r2SCAN+U run on Mn2FeWO6 (P1) finished: net magnetic moment μ = 0.00 μ_B/atom